According to DFT (r2SCAN), WFePd4 (P4/mmm) has a mean atoms-in-molecules (AIM) charge on W of 0.77 e, a mean atoms-in-molecules (AIM) charge on Fe of 0.68 e and a mean atoms-in-molecules (AIM) charge on Pd of -0.36 e.

At the DFT (r2SCAN) level, Ta2V4Si3C3 (C2/c) shows a mean atoms-in-molecules (AIM) charge on Ta of 1.54 e, a mean atoms-in-molecules (AIM) charge on V of 1.23 e, a mean atoms-in-molecules (AIM) charge on Si of -0.84 e and a mean atoms-in-molecules (AIM) charge on C of -1.82 e.

According to r2SCAN+rVV10, triclinic C15H13Br3N2O3 (P-1) has a mean atoms-in-molecules (AIM) charge on C of 0.20 e, a mean atoms-in-molecules (AIM) charge on H of 0.20 e, a mean atoms-in-molecules (AIM) charge on O of -1.21 e, a mean atoms-in-molecules (AIM) charge on N of -0.85 e and a mean atoms-in-molecules (AIM) charge on Br of -0.08 e.

According to DFT (r2SCAN), Fe2Co (C2/m) has a mean atoms-in-molecules (AIM) charge on Fe of 0.10 e and a mean atoms-in-molecules (AIM) charge on Co of -0.19 e.

At the DFT (r2SCAN) level, SrMg2Cu2Ge2 (R-3m) shows a mean atoms-in-molecules (AIM) charge on Sr of 1.39 e, a mean atoms-in-molecules (AIM) charge on Mg of 1.55 e, a mean atoms-in-molecules (AIM) charge on Cu of -0.58 e and a mean atoms-in-molecules (AIM) charge on Ge of -1.66 e.

At the DFT (r2SCAN) level, CuInAl (P4/nmm) shows a mean atoms-in-molecules (AIM) charge on Cu of -1.61 e, a mean atoms-in-molecules (AIM) charge on In of 0.17 e and a mean atoms-in-molecules (AIM) charge on Al of 1.44 e.

According to r2SCAN+U, orthorhombic Cr1 O4 Sc1 (C2221) has a mean atoms-in-molecules (AIM) charge on Sc of 2.16 e, a mean atoms-in-molecules (AIM) charge on Cr of 2.13 e and a mean atoms-in-molecules (AIM) charge on O of -1.07 e.

According to DFT (r2SCAN), orthorhombic Ag3 La2 Mg5 (Cmc21) has a mean atoms-in-molecules (AIM) charge on La of 1.18 e, a mean atoms-in-molecules (AIM) charge on Mg of 1.15 e and a mean atoms-in-molecules (AIM) charge on Ag of -2.65 e.

According to DFT (r2SCAN), tetragonal As2 Mn1 O2 Ra2 Zn2 (I4/mmm) has a mean atoms-in-molecules (AIM) charge on Ra of 1.47 e, a mean atoms-in-molecules (AIM) charge on Mn of 1.36 e, a mean atoms-in-molecules (AIM) charge on Zn of 0.50 e, a mean atoms-in-molecules (AIM) charge on As of -1.22 e and a mean atoms-in-molecules (AIM) charge on O of -1.43 e.

According to DFT (r2SCAN), HfNi4Si2 (P42/mnm) has a mean atoms-in-molecules (AIM) charge on Hf of 1.75 e, a mean atoms-in-molecules (AIM) charge on Ni of -0.40 e and a mean atoms-in-molecules (AIM) charge on Si of -0.07 e.

According to DFT (r2SCAN), tetragonal Ag1 Al2 La1 Si1 (I4mm) has a mean atoms-in-molecules (AIM) charge on La of 1.45 e, a mean atoms-in-molecules (AIM) charge on Ag of -1.99 e, a mean atoms-in-molecules (AIM) charge on Al of 1.25 e and a mean atoms-in-molecules (AIM) charge on Si of -1.96 e.

At the DFT (r2SCAN) level, orthorhombic Al3 Au2 Hf1 Ni1 Zr2 (Amm2) shows a mean atoms-in-molecules (AIM) charge on Hf of 1.68 e, a mean atoms-in-molecules (AIM) charge on Zr of 1.63 e, a mean atoms-in-molecules (AIM) charge on Ni of -2.93 e, a mean atoms-in-molecules (AIM) charge on Au of -2.88 e and a mean atoms-in-molecules (AIM) charge on Al of 1.25 e.

According to DFT (r2SCAN), SrZn2Ga6 (P4/mmm) has a mean atoms-in-molecules (AIM) charge on Sr of 1.40 e, a mean atoms-in-molecules (AIM) charge on Zn of -0.16 e and a mean atoms-in-molecules (AIM) charge on Ga of -0.18 e.

At the DFT (r2SCAN) level, rhombohedral Ca2 Ga3 Rh1 (R-3m) shows a mean atoms-in-molecules (AIM) charge on Ca of 1.31 e, a mean atoms-in-molecules (AIM) charge on Rh of -1.11 e and a mean atoms-in-molecules (AIM) charge on Ga of -0.50 e.

According to r2SCAN+rVV10, C6H8N2S4 (P21/c) has a mean atoms-in-molecules (AIM) charge on C of 0.08 e, a mean atoms-in-molecules (AIM) charge on H of 0.08 e, a mean atoms-in-molecules (AIM) charge on N of -0.84 e and a mean atoms-in-molecules (AIM) charge on S of 0.14 e.

At the r2SCAN+U level, rhombohedral Ba2 O12 Ta3 W1 (R-3m) shows a mean atoms-in-molecules (AIM) charge on Ba of 1.68 e, a mean atoms-in-molecules (AIM) charge on Ta of 3.06 e, a mean atoms-in-molecules (AIM) charge on W of 2.96 e and a mean atoms-in-molecules (AIM) charge on O of -1.29 e.